orthorhombic La₂MgN₂ (Fmmm, orthorhombic) by PBEsol → volume 18.9 Å³/atom